crystal & symmetry & case & theory & remark & result \\
\hline
(100) ordered Mg₀.₅Zn₀.₅O surface & Pmc2₁ & top layer MgO, then ZnO, from the bulk band edges & HSE06 & - & ionization potential 6.27 eV \\
HfSiO₄ & I4₁/amd & substitutional Ti impurity at the Hf site adjacent to a Hf vacancy & r2SCAN & - & transition level above valence band (0/-2) 0.87 eV \\
AgAlGe₂O₆ & C2/c & substitutional N impurity at the O site, site 8f at 0.15 0.46 0.47 & r2SCAN with HSE06 band edges & further charges may be stable & transition level above valence band (0/-1) 1.58 eV; transition level below conduction band (0/-1) 1.66 eV \\
(0001) α-B surface & R3̄m & top layer B, then B and B, from the bulk band edges & r2SCAN & - & ionization potential 5.84 eV \\
CsNi₂F₆ & Fd3̄m & - & r2SCAN & - & magnetic moment 0.33 μB/atom \\
Eu₃NbO₆ & P2₁/c & - & r2SCAN & - & formation energy -3.25 eV/atom \\
(110) Ca₅Zn₃ surface & I4/mcm & top layer 2 Ca, then Ca₂Zn₂ and, on the other side, top layer Zn, then Ca₄Zn₂ & r2SCAN & - & mean surface energy 0.70 J/m²; mean tensile surface stress averaged over directions 0.2 N/m \\
NiV2Se4S2 & C2/m & - & r2SCAN+rVV10 & - & layer thickness between outermost nuclei 3.29 Å; layer spacing in the crystal 5.96 Å; shortest contact between layers 3.52 Å \\